Calculated properties

When Co2Ti3Sc (space group Pmc21) is calculated with r²SCAN, the formation energy is -0.13 eV per atom.
We ran r2SCAN+rVV10 on IrCdNaCl6 (space group P-31c) and found that its formation energy is -1.28 eV per atom.
When BaGaAlH2 (space group P3m1) is calculated with r²SCAN, the formation energy is -0.51 eV per atom.
When Au2ScY3 (space group Pmc21) is calculated with r²SCAN, the formation energy is -0.67 eV per atom.
When PbMnF4 (space group C2/c) is calculated with r2SCAN+U, the formation energy is -2.75 eV per atom.
We ran r2SCAN+rVV10 on Tl2SrCeS4 (space group P2/m) and found that its formation energy is -1.54 eV per atom.
When AcBr2F (space group R3m) is calculated with r2SCAN+rVV10, the formation energy is -3.13 eV per atom.
When Ir3MnY2P4 (space group P-4m2) is calculated with r²SCAN, the formation energy is -1.07 eV per atom.
We ran r2SCAN+rVV10 on Ce2CaRb3S6 (space group C2/m) and found that its formation energy is -2.05 eV per atom.
We ran r²SCAN on Co8Au (space group I4/mmm) and found that its formation energy is 0.09 eV per atom.
We ran r²SCAN on Al3ZrSc5 (space group P63/mcm) and found that its formation energy is -0.38 eV per atom.
When Sc5AgIn4 (space group P4/mmm) is calculated with r²SCAN, the formation energy is -0.49 eV per atom.
We ran r²SCAN on Pd8Mg2Si (space group Immm) and found that its formation energy is -0.51 eV per atom.
We ran r²SCAN on InBaSi (space group Imma) and found that its formation energy is -0.50 eV per atom.
We ran r²SCAN on U2ScNa3N6 (space group C2/m) and found that its formation energy is -1.29 eV per atom.
We ran r2SCAN+rVV10 on PbSn5Cl12 (space group C2/m) and found that its formation energy is -1.16 eV per atom.
We ran r²SCAN on MnNi12Ga3 (space group P4/mmm) and found that its formation energy is -0.25 eV per atom.
We ran r²SCAN on TcLi3H7 (space group P1) and found that its formation energy is -0.26 eV per atom.
We ran r²SCAN on AuAgPt2Mg4 (space group R-3m) and found that its formation energy is -0.66 eV per atom.
We ran r²SCAN on HfSr4O6 (space group R-3c) and found that its formation energy is -3.22 eV per atom.
When PdLa4Si3 (space group Pmm2) is calculated with r²SCAN, the formation energy is -0.78 eV per atom.
We ran r2SCAN+rVV10 on K3AuH2 (space group P21/m) and found that its formation energy is -0.21 eV per atom.
We ran r2SCAN+rVV10 on Ta2Te2Se (space group C2/m) and found that its formation energy is -0.54 eV per atom.
We ran r²SCAN on PbBa2As2O6 (space group R-3m) and found that its formation energy is -2.07 eV per atom.